DFT results

With LAK with a full core hole on r²SCAN geometries, we obtain for an O atom (neighbours Ga at 1.82 Å (which has 5 O), In at 2.10 Å (5 O), In at 2.21 Å (5 O)) in a-In-Ga-O (cation ratio In:Ga = 1:2) (defect-free, melt-quenched sample 8, broadened by 1 eV, energy scale aligned to the experimental peak of ZnO) (remark: such values missed their lab check; a learned potential made the glass) an oxygen K-edge photoabsorption onset (defined by σ reaching 0.25 Mb) of 532.06 eV, a spectral centroid E_c of the oxygen K-edge absorption in the range 528 to 548 eV of 538.16 eV, a photon energy of the 1st of 4 absorption maxima at the oxygen K edge of 533.5 eV, a position of the 2nd of 4 oxygen K-edge absorption peaks of 535.9 eV, an O K-edge XANES peak position (peak 3 of 4) of 538.4 eV and an energy position of peak 4 of 4 in the O K-edge X-ray absorption near-edge structure of 545.8 eV.
With LAK with a full core hole on r²SCAN geometries, we obtain for an O atom (neighbours Ga at 1.83 Å (which has 4 O), Ga at 1.85 Å (4 O), In at 2.24 Å (5 O); 2.34 Å from the defect) at an O vacancy (charge +2; the missing O was bonded to 2 Ga and 1 Zn; nearest metals Ga at 2.1 Å, Ga at 2.4 Å, Ga at 2.8 Å, Ga at 3.0 Å and Zn at 3.2 Å) in amorphous In-Ga-Zn-O (In:Ga:Zn = 1:4:1) (spectrum broadened by 1 eV, photon energies calibrated using the experimental ZnO peak) (remark: such values missed their lab check; a learned potential made the glass) an oxygen K-edge photoabsorption onset (defined by σ reaching 0.25 Mb) of 532.28 eV, a spectral centroid E_c of the oxygen K-edge absorption in the range 528 to 548 eV of 538.25 eV, a photon energy of the 1st of 2 absorption maxima at the oxygen K edge of 533.4 eV and a position of the 2nd of 2 oxygen K-edge absorption peaks of 537.6 eV.